Simulation summary

H_i near the nitrided SiO2/4H-SiC(11-20) interface, 3.7 Å into the 4H-SiC from interface 1, bonded to 1 C + 1 Si at charge +1, bonded to 3 Si at charge -1 by r2SCAN meta-GGA (remark: one site in one model; shallow levels aren't counted) => stable charge with the Fermi level at the VBM of 4H-SiC 1 e, stable charge with the Fermi level at the CBM of 4H-SiC -1 e